DFT results

MACE-MPA-0 (machine-learned potential) run on Ni4Pd2InSn in No. 38 finished: V/N = 14.2 Å3/atom
DFT-r2SCAN run on LaIrIn2 in No. 63 finished: V/N = 23.4 Å3/atom